First-principles data

According to SevenNet-l3i5 (machine-learned potential), RbAgAsCl6 (space group C2) has a lowest optical phonon at the zone centre (negative if imaginary) of 22.51 cm⁻¹.

According to DFT-HSE06, CaNiAuSi2 (space group I-4m2) has a lowest optical phonon at the zone centre (negative if imaginary) of 88.15 cm⁻¹.